freestanding (101)-oriented ZrO2 thin film 8 cation layers thick, cut from the ferroelectric orthorhombic Pca2_1 phase, polarization along c, NH3 adsorbed on both sides, 3 per side per 37 Å² surface cell
functional: one-shot HSE06 on r2SCAN+rVV10 orbitals and geometries
remark: not checked against measurements; the bare film is only metastable; it may have no barrier to the lower form; sensitive to the arrangement of H; only metastable
ionization potential change ΔI compared with the bare slab (bulk valence band top to vacuum level, both faces averaged): -1.99 eV

a free-standing (001) film of 3 cation layers cut from polar orthorhombic (Pca21) HfO2, polar axis c, with 2 H2O taken up on each face and 1 × (H⁺ taken off on the positive face and H⁺ added on the negative face) per 26 Å² cell
functional: r2SCAN+rVV10
remark: not checked against measurements; the bare film is only metastable; sensitive to the arrangement of H
ionization potential change ΔI compared with the bare slab (bulk valence band top to vacuum level, both faces averaged): -1.78 eV

free-standing (001) slab of tetragonal (P42/nmc) Hf0.5Zr0.5O2 with 6 cation layers, hkl for a 3.6 × 3.6 × 5.2 Å cell, Hf/Zr planes alternating, 2 × (O → NH) per face per 26 Å²
functional: HSE06 on r2SCAN+rVV10 geometries
remark: not checked against measurements; the bare film is only metastable; it may have no barrier to the lower form; sensitive to the arrangement of H; only metastable
ionization potential change ΔI compared with the bare slab (bulk valence band top to vacuum level, both faces averaged): -1.84 eV